1. amorphous B0.59H0.41 (density 1.820 g/cm³): r²SCAN+rVV10 (remark: a learned potential made the glass; the glass is under strong stress) mean Born charge (B) 0.14 e, mean Born charge (H) -0.20 e
2. amorphous Si0.66B0.19Ge0.15O1.905: r²SCAN+rVV10 (remark: a learned potential made the glass; the cells have voids) mean Born charge (B) 2.11 e, mean Born charge (Ge) 3.19 e, mean Born charge (O) -1.59 e, mean Born charge (Si) 3.24 e
3. amorphous P15S30Si5Te50: r²SCAN+rVV10 (remark: a learned potential made the glass; the alloy has partly unmixed) mean Born charge (P) 1.57 e, mean Born charge (S) -1.60 e, mean Born charge (Si) 2.77 e, mean Born charge (Te) 0.26 e
4. amorphous (TeO2)0.8(WO3)0.2: r²SCAN+rVV10 (remark: a learned potential made the glass) mean Born charge (O) -2.21 e, mean Born charge (Te) 4.62 e, mean Born charge (W) 5.81 e
5. amorphous Hf50Lu39Si11 oxynitride with 13% N: r²SCAN+rVV10 (remark: a learned potential made the glass) mean Born charge (Hf) 4.79 e, mean Born charge (Lu) 3.72 e, mean Born charge (N) -2.86 e, mean Born charge (O) -2.43 e, mean Born charge (Si) 3.41 e
6. amorphous Hf0.44Zr0.32Al0.16Ta0.08O1.96: r²SCAN+rVV10 (remark: a learned potential made the glass) mean Born charge (Al) 3.09 e, mean Born charge (Hf) 4.96 e, mean Born charge (O) -2.43 e, mean Born charge (Ta) 5.93 e, mean Born charge (Zr) 5.05 e
7. amorphous C0.47Si0.46H0.07 (density 2.418 g/cm³): r²SCAN+rVV10 (remark: a learned potential made the glass; the glass is under strong stress) mean Born charge (C) -2.44 e, mean Born charge (H) -0.16 e, mean Born charge (Si) 2.54 e
8. amorphous Sb32Te68: r²SCAN+rVV10 (remark: a learned potential made the glass) mean Born charge (Sb) 3.95 e, mean Born charge (Te) -1.86 e
9. amorphous Ti44Hf32Y24 oxide: r²SCAN+rVV10 (remark: a learned potential made the glass) mean Born charge (Hf) 5.14 e, mean Born charge (O) -2.50 e, mean Born charge (Ti) 4.73 e, mean Born charge (Y) 4.07 e
10. amorphous La0.49Hf0.23Zr0.16Sc0.12O1.695: r²SCAN+rVV10 (remark: a learned potential made the glass) mean Born charge (Hf) 4.81 e, mean Born charge (La) 4.18 e, mean Born charge (O) -2.58 e, mean Born charge (Sc) 3.69 e, mean Born charge (Zr) 4.87 e
11. non-crystalline SiO₂-B₂O₃-Al₂O₃ (molar ratio 66.7:17.3:16): r²SCAN+rVV10 (remark: a learned potential made the glass) mean Born charge (Al) 2.72 e, mean Born charge (B) 2.17 e, mean Born charge (O) -1.61 e, mean Born charge (Si) 3.21 e
12. amorphous Zn67Ge25In8 oxide: r²SCAN+rVV10 (remark: a learned potential made the glass) mean Born charge (Ge) 3.28 e, mean Born charge (In) 3.18 e, mean Born charge (O) -1.93 e, mean Born charge (Zn) 2.12 e
13. amorphous Sn0.57In0.35Zn0.08O1.745: r²SCAN+rVV10 (remark: a learned potential made the glass) mean Born charge (In) 3.32 e, mean Born charge (O) -2.10 e, mean Born charge (Sn) 4.06 e, mean Born charge (Zn) 2.22 e
14. amorphous In0.63Ga0.27Zn0.1O1.45: r²SCAN+rVV10 (remark: a learned potential made the glass) mean Born charge (Ga) 2.93 e, mean Born charge (In) 3.26 e, mean Born charge (O) -2.10 e, mean Born charge (Zn) 2.15 e
15. amorphous Si0.7Al0.22Zr0.08OxNy (N/(N+O) = 0.44): r²SCAN+rVV10 (remark: a learned potential made the glass) mean Born charge (Al) 2.81 e, mean Born charge (N) -2.29 e, mean Born charge (O) -1.97 e, mean Born charge (Si) 3.26 e, mean Born charge (Zr) 4.51 e
16. amorphous Hf0.5Si0.4Nb0.1O2.05: r²SCAN+rVV10 (remark: a learned potential made the glass) mean Born charge (Hf) 4.79 e, mean Born charge (Nb) 5.50 e, mean Born charge (O) -2.14 e, mean Born charge (Si) 3.58 e